Simulation summary

LiIn2SbTe2 [I-4m2] | LAK | hole mass (harmonic mean over directions): 0.244 m_e
Ga$_3$AlAsSbP$_2$ [Pmm2] | DFT-PBEsol | volume: 22.7 Å³/atom
Ga$_2$Al$_2$N$_3$P [P3m1], under uniaxial strain of +1.6% in the [1-100] direction | HISS | computed band gap: 0.00 eV
Ta$_2$VAlN$_2$ [P4/nmm] | DFT-PBEsol | volume: 11.7 Å³/atom
Hf$_2$TiSiO$_8$ [I-4m2], pressure: 6 GPa | DD-r2SCANH | computed band gap: 6.65 eV
Ba$_4$N$_2$HCl [R-3m] | PBE0 | bulk modulus: 39 GPa
WSi$_3$C$_4$ [Amm2], -4.5% biaxial (001) strain at constant perpendicular cell length | DFT-r2SCAN | density of states within about 0.2 eV of the Fermi level: 0.205 states/eV per atom | energy relative to the unstrained cell: 78.21 meV/atom | mean in-plane stress, positive in tension: -27.57 GPa
Pd$_5$Ge$_7$ [I4mm] | DFT-HSE06 | density of states within about 0.4 eV of the Fermi level: 0.297 states/eV per atom
NaLaTe$_2$ [R-3m] | r2SCAN+D3(BJ) | volume: 34.0 Å³/atom
Y6Pd2LiZn3 [I4mm] | GAM | density of states within about 0.4 eV of the Fermi level: 0.854 states/eV per atom
AuCd2AlSe4 [I-42m] | N12 | elastic constant C13: 47.95 GPa | elastic constant C33: 69.07 GPa | elastic constant C44: 22.51 GPa | Poisson's ratio (Hill average): 0.363 | longitudinal speed of sound in a polycrystal: 3.582 km/s | transverse speed of sound in a polycrystal: 1.662 km/s
Hf$_4$RhIn [P4/mmm], ε$_{biax}$ = +1.2% in the (001) plane | DFT-r2SCAN | strain normal to the (001) plane: -1.928 %
Ag$_2$ZnSiS$_2$Se$_2$ [Fmm2] | DFT-PBEsol | hole mass (harmonic mean over directions): 0.631 m_e | shear modulus (Hill average): 20.17 GPa | Young's modulus (Hill average): 54.97 GPa | Poisson's ratio (Hill average): 0.363 | longitudinal speed of sound in a polycrystal: 4.301 km/s
MgPb$_4$S$_5$ [R3m] | rev-vdW-DF2 | computed smallest direct gap: 1.232 eV
MgSc$_2$C [R-3m] | MACE-MPA-0 (machine-learned potential) (remark: without LO-TO splitting) | highest zone-center phonon frequency: 407 cm-1
Rh$_3$Ge$_2$ [P-3m1] | DFT-PBEsol | resistivity times mean free path, ρλ (in the basal plane): 14.59 10⁻¹⁶ Ω m² | resistivity times mean free path, ρλ (along c): 14.42 10⁻¹⁶ Ω m² | Poisson's ratio (Hill average): 0.337 | longitudinal speed of sound in a polycrystal: 5.423 km/s | transverse speed of sound in a polycrystal: 2.690 km/s | elastic Debye temperature: 366.2 K
In$_3$NAs$_2$ [P3m1], ε$_{biax}$ = +2% in the (10-10) plane | SCAN | density of states within about 0.2 eV of the Fermi level: 0.116 states/eV per atom
BaCoRhGe$_2$ [I-4m2] | TPSS | density of states within about 0.2 eV of the Fermi level: 0.331 states/eV per atom
Be2CuGaS4 [I-42m] | M06-SX | computed band gap: 3.65 eV
BaMgO$_2$ [P4/nmm] | DFT-HSE06 | computed band gap: 4.19 eV
Cs$_4$Na$_2$Li$_2$TeSe$_3$ [Fmm2], pressure: 3 GPa | MS-PBEl | volume: 30.6 Å³/atom
TaV2C2 [R-3m] | DFT-PBEsol | formation energy: -0.58 eV/atom
Ba$_2$Sb$_2$O$_7$ [C2/m] | DFT-PBEsol | volume: 19.8 Å³/atom
Nb$_2$CN [P3m1] | PET-OMat-S (machine-learned potential) (remark: without LO-TO splitting) | highest zone-center phonon frequency: 600 cm-1
La$_2$InGaO$_6$ [R-3] | DFT-r2SCAN | volume: 12.9 Å³/atom
Cu2GaAlSe4 [I-4] | DFT (LDA) | formation energy: -0.54 eV/atom
Ta$_2$Pt$_3$ [I4/mmm] | DFT-HSE06 | formation energy: -0.76 eV/atom
BaCu$_2$SnS$_3$Se [P1] | PBEsol+D3(BJ) | hole mass (harmonic mean over directions): 1.453 m_e
Cd$_3$Mg$_2$SeTe$_4$ [R3m] | DFT (LDA) | volume: 31.3 Å³/atom
Lu$_2$Mn$_3$NiGa$_4$ [C222] | DFT-PBEsol (remark: not the ground state; without LO-TO splitting) | highest zone-center phonon frequency: 300 cm-1
SbSBr [C2/m], pressure: 2 GPa | r2SCAN+D3(BJ) (remark: without LO-TO splitting) | highest zone-center phonon frequency: 326 cm-1
Hf$_2$ZrMoSi$_2$ [Fmm2] | DFT-r2SCAN | formation energy: -0.64 eV/atom